Calculated properties

LaAuAl(100) surface (Imm2), 6.9 Å slab by HSE12s (remark: doubtful: it includes the strain energy of another functional's geometry) -> E_surf 1.21 J m-2
CrRuIr6 (P4/mmm), Ag substituting for Ir (site 1 of 2), 1 in 24 by DFT-PBEsol -> average DOS within approximately ±0.4 eV of the Fermi level 0.960 states/eV per atom, spin polarization ratio near the Fermi energy 4.22 %, total spin moment per cell 4.612 μB, largest local spin magnetic moment μ_spin 1.581 μB